{"compound": "titanium monosilicide (TiSi)", "space_group": "No. 62", "system": "interstitial tantalum (Ta_i) diffusion, axes b < c < a", "method": "optB86b-vdW on r2SCAN geometries", "remark": "not checked against measurements", "migration energy in the (100) plane [eV]": 1.64, "E_m (3D) [eV]": 1.70, "highest saddle-point energy along the Ta diffusion path relative to bulk Ta [eV]": 7.02}
{"compound": "diffusion of the pair of substitutional Ta and a vacancy on Ni sites in bulk CsCl-type NiAl", "method": "r2SCAN meta-GGA", "remark": "not checked against measurements", "migration energy barrier [eV]": 2.76}
{"compound": "Al1 Mo3", "space_group": "No. 223", "system": "vacancy-mediated yttrium diffusion, on Mo's site, paired with a vacancy of Mo", "method": "RPBE on r2SCAN geometries", "remark": "not checked against measurements; activation energies built on it missed their lab check", "migration energy along [010] [eV]": 4.38, "upper bound on the 3D migration barrier [eV]": 4.48, "highest transition-state energy among the impurity hops, referenced to the ground-state impurity–vacancy complex [eV]": 4.38}
{"compound": "diffusion of the pair of substitutional Cu and a vacancy on Si sites along the Σ11 (113)[1-10] symmetric tilt grain boundary in fluorite CoSi2", "method": "DFT (PBEsol)", "remark": "not checked against measurements; a lower path may exist", "migration energy along [33-2] [eV]": 2.47}
{"compound": "cubic yttrium oxide", "system": "interstitial gold (Au_i) diffusion, path: the lowest for long-range travel, charge -1", "method": "r2SCAN meta-GGA", "remark": "not checked against measurements", "E_m [eV]": 1.59}
{"compound": "dimolybdenum carbide (Mo2C)", "space_group": "No. 60", "system": "vacancy-mediated scandium diffusion, on Mo's site, paired with a vacancy of Mo, axes a < c < b", "method": "optB86b-vdW on r2SCAN geometries", "remark": "not checked against measurements; activation energies built on it missed their lab check", "migration energy along [100] [eV]": 2.73, "upper bound on E_m for in-plane migration in (010) [eV]": 2.75, "upper bound on the 3D migration barrier [eV]": 2.75, "highest transition-state energy among the impurity hops, referenced to the ground-state impurity–vacancy complex [eV]": 2.41}
{"compound": "ZrC", "space_group": "Fm-3m", "system": "Si migration by the vacancy mechanism, on C's site, paired with a vacancy of C", "method": "optB86b-vdW on r2SCAN geometries", "remark": "not checked against measurements; activation energies built on it missed their lab check", "E_m (3D) [eV]": 2.67, "highest transition-state energy among the impurity hops, referenced to the ground-state impurity–vacancy complex [eV]": 2.67}
{"compound": "titanium nitride (TiN)", "space_group": "No. 225", "system": "vacancy-mediated potassium diffusion, on Ti's site, paired with a vacancy of Ti", "method": "r2SCAN meta-GGA", "remark": "not checked against measurements; activation energies built on it missed their lab check", "E_m (3D) [eV]": 3.58, "highest transition-state energy among the impurity hops, referenced to the ground-state impurity–vacancy complex [eV]": 2.12}
{"compound": "diffusion of the pair of substitutional B and a vacancy on Si sites along the (131) twin boundary in C54 TiSi2", "system": "with a the shortest axis and c the longest", "method": "DFT (PBEsol)", "remark": "not checked against measurements", "migration energy along [10-1] [eV]": 1.64, "migration barrier in the plane, perpendicular to [10-1] [eV]": 1.64, "lowest activation energy for migration along the boundary minus that in the bulk [eV]": 0.68, "migration barrier in the easiest direction minus the bulk's, plus the segregation energy [eV]": -1.01}
{"compound": "hafnium carbide (HfC)", "space_group": "No. 225", "system": "vacancy-mediated niobium diffusion, on Hf's site, paired with a vacancy of Hf", "method": "RPBE on r2SCAN geometries", "remark": "not checked against measurements; activation energies built on it missed their lab check", "E_m (3D) [eV]": 5.89, "highest transition-state energy among the impurity hops, referenced to the ground-state impurity–vacancy complex [eV]": 5.89}
{"compound": "C1 N1 Ti2", "space_group": "No. 141", "system": "diffusion of the Au_Ti-V_Ti complex, an ordered alloy", "method": "optB86b-vdW on r2SCAN geometries", "remark": "not checked against measurements; activation energies built on it missed their lab check", "migration energy along [010] [eV]": 3.15, "upper bound on the 3D migration barrier [eV]": 3.40, "highest transition-state energy among the impurity hops, referenced to the ground-state impurity–vacancy complex [eV]": 1.77}
{"compound": "NiSi2", "space_group": "Fm-3m", "system": "Cu migration by the vacancy mechanism, on Si's site, paired with a vacancy of Si", "method": "r2SCAN meta-GGA", "remark": "not checked against measurements; activation energies built on it missed their lab check", "E_m (3D) [eV]": 1.59, "highest transition-state energy among the impurity hops, referenced to the ground-state impurity–vacancy complex [eV]": 1.59}
{"compound": "diffusion of the Si vacancy along the coincidence interface of C54 TiSi2(001) with Ta-terminated WC-type TaN(0001)", "system": "matched at 7:19 surface cells, rotated by 4.2°, TaN strained by -1.2% and -1.8%, with a the shortest axis and c the longest", "method": "DFT (PBEsol)", "remark": "the same calculation in r2SCAN missed its lab check; an idealized interface", "migration energy along [110] [eV]": 0.28, "migration barrier in the plane, perpendicular to [110] [eV]": 0.28, "lowest activation energy for migration along the boundary minus that in the bulk [eV]": -0.20, "migration barrier in the easiest direction minus the bulk's, plus the segregation energy [eV]": -1.20}
{"compound": "diffusion of the pair of substitutional F and a vacancy on N sites in bulk WC-type TaN", "method": "DFT (PBEsol)", "remark": "not checked against measurements", "migration energy barrier [eV]": 3.53}
{"compound": "trinickel silicide (Ni3Si)", "space_group": "No. 221", "system": "vacancy-mediated lithium diffusion, on Ni's site, paired with a vacancy of Ni", "method": "r2SCAN meta-GGA", "remark": "not checked against measurements; an upper bound; activation energies built on it missed their lab check", "E_m (3D) [eV]": 1.07, "highest transition-state energy among the impurity hops, referenced to the ground-state impurity–vacancy complex [eV]": 0.47}
{"compound": "zircon-type ZrSiO4", "system": "interstitial boron (B_i) diffusion, path: the lowest for long-range travel, charge -1", "method": "HSE06 hybrid DFT", "remark": "not checked against measurements", "E_m [eV]": 1.28}
{"compound": "diffusion of the pair of substitutional Zn and a vacancy on Al sites along the Σ5 (210)[001] symmetric tilt grain boundary in L12 Al3Sc", "method": "RPBE", "remark": "not checked against measurements", "migration energy along [001] [eV]": 0.67, "migration energy along [1-20] [eV]": 0.67, "lowest activation energy for migration along the boundary minus that in the bulk [eV]": -0.27, "migration barrier in the easiest direction minus the bulk's, plus the segregation energy [eV]": -1.26}
{"compound": "Si adatom on MoSi2(112) (C11b phase, Si-terminated)", "system": "top atoms shifted to the lowest form found in the cut's own cell", "method": "r2SCAN meta-GGA", "remark": "this method missed its lab check on pure metals' adatoms; a lower path may exist; may depend on the cell's size; this form of the face wouldn't be stable in equilibrium", "migration energy along [11-1] [eV]": 0.79}
{"compound": "bromellite (beryllium oxide)", "system": "interstitial molybdenum (Mo_i) diffusion, path: the lowest for long-range travel within one plane, charge +2", "method": "HSE06 hybrid DFT", "remark": "not checked against measurements", "E_m [eV]": 1.77, "ΔV_m (> 0 if the migration barrier rises under compression) [Å3]": -0.9}
{"compound": "indium phosphide (InP)", "system": "interstitial antimony (Sb_i) diffusion, path: the lowest for long-range travel, charge +3", "method": "HSE06 hybrid DFT", "E_m [eV]": 0.91}
{"compound": "silver (Ag)", "space_group": "No. 225", "system": "vacancy-mediated ruthenium diffusion, on Ag's site, paired with a vacancy of Ag", "method": "optB86b-vdW on r2SCAN geometries", "remark": "not checked against measurements", "E_m (3D) [eV]": 1.31, "highest transition-state energy among the impurity hops, referenced to the ground-state impurity–vacancy complex [eV]": 1.31, "solute–vacancy binding energy (positive = attractive) [eV]": 0.04}
{"compound": "ditungsten carbide (W2C)", "space_group": "No. 162", "system": "vacancy-mediated scandium diffusion, on W's site, paired with a vacancy of W", "method": "PBEsol on r2SCAN geometries", "remark": "not checked against measurements; activation energies built on it missed their lab check", "migration energy in the (001) plane [eV]": 3.27, "upper bound on the 3D migration barrier [eV]": 3.43, "highest transition-state energy among the impurity hops, referenced to the ground-state impurity–vacancy complex [eV]": 2.40}
{"compound": "iridium monosilicide (IrSi)", "space_group": "No. 62", "system": "vacancy-mediated sodium diffusion, on Si's site, paired with a vacancy of Si, axes b < a < c", "method": "optB86b-vdW on r2SCAN geometries", "remark": "not checked against measurements; an upper bound; activation energies built on it missed their lab check", "migration energy along [010] [eV]": 1.97, "upper bound on E_m for in-plane migration in (001) [eV]": 2.34, "upper bound on the 3D migration barrier [eV]": 2.56, "highest transition-state energy among the impurity hops, referenced to the ground-state impurity–vacancy complex [eV]": 0.78}
{"compound": "MoP", "space_group": "P-6m2", "system": "Ge migration by the interstitial mechanism", "method": "RPBE on r2SCAN geometries", "remark": "not checked against measurements", "migration energy in the (001) plane [eV]": 1.50, "E_m (3D) [eV]": 1.53, "highest saddle-point energy along the Ge diffusion path relative to bulk Ge [eV]": 7.11, "E_int − E_min, with E_int for the true interstitial and E_min for the lowest-energy form, on a host site [eV]": 1.06, "migration barrier for purely interstitial diffusion, without occupying a host lattice site [eV]": 0.47}
{"compound": "Ru1 Ti1", "space_group": "No. 221", "system": "vacancy-mediated hafnium diffusion, on Ti's site, paired with a vacancy of Ti", "method": "r2SCAN meta-GGA", "remark": "not checked against measurements; activation energies built on it missed their lab check", "E_m (3D) [eV]": 2.80, "highest transition-state energy among the impurity hops, referenced to the ground-state impurity–vacancy complex [eV]": 2.80}
{"compound": "titanium trialuminide (TiAl3)", "space_group": "No. 139", "system": "vacancy-mediated potassium diffusion, on Al's site, paired with a vacancy of Al", "method": "optB86b-vdW on r2SCAN geometries", "remark": "not checked against measurements; activation energies built on it missed their lab check", "migration energy in the (001) plane [eV]": 1.60, "upper bound on the 3D migration barrier [eV]": 2.20, "highest transition-state energy among the impurity hops, referenced to the ground-state impurity–vacancy complex [eV]": 1.60}
{"compound": "vanadium nitride (VN)", "space_group": "No. 187", "system": "vacancy-mediated iridium diffusion, on N's site, paired with a vacancy of N", "method": "RPBE on r2SCAN geometries", "remark": "not checked against measurements; an upper bound; activation energies built on it missed their lab check", "E_m (3D) [eV]": 3.43, "highest transition-state energy among the impurity hops, referenced to the ground-state impurity–vacancy complex [eV]": 0.96}
{"compound": "cubic Sc2O3", "space_group": "Ia-3", "system": "Al migration by the vacancy mechanism, path: the lowest for long-range travel, on Sc's site, paired with a vacancy of Sc, charge -3", "method": "HSE06 hybrid DFT", "remark": "the pair may not be bound; not checked against measurements", "E_m [eV]": 2.15}
{"compound": "tantalum disilicide (TaSi2)", "space_group": "No. 180", "system": "interstitial vanadium diffusion", "method": "PBEsol on r2SCAN geometries", "remark": "not checked against measurements", "E_m (3D) [eV]": 1.45, "highest saddle-point energy along the V diffusion path relative to bulk V [eV]": 5.16}
{"compound": "diffusion of the pair of substitutional Cl and a vacancy on Ru sites along the coincidence interface of RuAl(110) with Ti-terminated TiN(111)", "system": "matched at 13:21 surface cells, rotated by 11.3°, TiN strained by 1.7% and -1.2%", "method": "r2SCAN meta-GGA", "remark": "this method missed its lab check; an idealized interface; a path might leave an antisite behind", "migration energy along [001] [eV]": 4.14, "migration energy along [1-10] [eV]": 4.14, "lowest activation energy for migration along the boundary minus that in the bulk [eV]": 1.85, "migration barrier in the easiest direction minus the bulk's, plus the segregation energy [eV]": -0.25}
{"compound": "divanadium nitride (V2N)", "space_group": "No. 162", "system": "vacancy-mediated hafnium diffusion, on V's site, paired with a vacancy of V", "method": "PBEsol on r2SCAN geometries", "remark": "not checked against measurements; activation energies built on it missed their lab check", "E_m (3D) [eV]": 2.70, "highest transition-state energy among the impurity hops, referenced to the ground-state impurity–vacancy complex [eV]": 2.04}
{"compound": "diffusion of the interstitial O along the coincidence interface of Al-terminated θ-CuAl2(001) with Ta-terminated WC-type TaN(0001)", "system": "matched at 3:15 surface cells, rotated by 15°, TaN strained by 0.1% and -3.7%", "method": "r2SCAN meta-GGA", "remark": "this method missed its lab check; an idealized interface", "migration energy along [010] [eV]": 1.98, "migration energy along [-100] [eV]": 1.98, "lowest activation energy for migration along the boundary minus that in the bulk [eV]": 0.62, "migration barrier in the easiest direction minus the bulk's, plus the segregation energy [eV]": -0.15}